First-principles data

With PBEsol, we obtain for Fe2Pd4Se3S (Cm) an average distance d<sub>avg</sub> from Se to the 7 nearest atoms of 2.560 Å and an average distance d<sub>avg</sub> from S to the 7 nearest atoms of 2.492 Å.